At the r²SCAN level, a neutral vacancy on the beryllium sublattice in BaBe3O4 (space group No. 190) shows a change in net magnetic moment per vacancy of 2 μ_B.
According to r²SCAN, a neutral vacancy on the silver sublattice in KBaAgSnTe4 (space group No. 23) has a change in net magnetic moment per vacancy of 0.00 μ_B.
At the r2SCANh level, a neutral Se vacancy in Li3NbMo2Se4 (space group P-1) shows a change in net magnetic moment per vacancy of 0.00 μ_B.
According to r²SCAN, a neutral Al vacancy in AlP (space group Pbam) has a change in net magnetic moment per vacancy of 0.00 μ_B.
According to r²SCAN, a neutral vacancy on the oxygen sublattice in PbPr2PdO7 (space group No. 74) (remark: 4f moments left out) has a change in net magnetic moment per vacancy of 0.00 μ_B.
At the r²SCAN level, a neutral vacancy on the titanium sublattice in ZrTiSn2O6 (space group No. 146) (remark: unsure) shows a change in net magnetic moment per vacancy of 0.00 μ_B.
At the r2SCAN+U level, a neutral O vacancy in Sr2MnSbO6 (space group I4/m) shows a change in net magnetic moment per vacancy of 0.00 μ_B.
At the r²SCAN level, a neutral Rh vacancy in Gd25Rh53 (space group P-6m2) shows a change in net magnetic moment per vacancy of -0.08 μ_B.
At the HSE06 level, a neutral vacancy on the selenium sublattice in Ca3AgAlAs2Se2 (space group No. 10) shows a change in net magnetic moment per vacancy of 0.00 μ_B.
According to r²SCAN, a neutral vacancy on the copper sublattice in KNa2CuGe3Si (space group No. 31) has a change in net magnetic moment per vacancy of 0.00 μ_B.
According to r²SCAN, a neutral vacancy on the oxygen sublattice in MgThGe3O9 (space group No. 148) has a change in net magnetic moment per vacancy of 0.00 μ_B.
At the r²SCAN level, a neutral vacancy on the nitrogen sublattice in Mg3AsN (space group No. 74) shows a change in net magnetic moment per vacancy of 0.00 μ_B.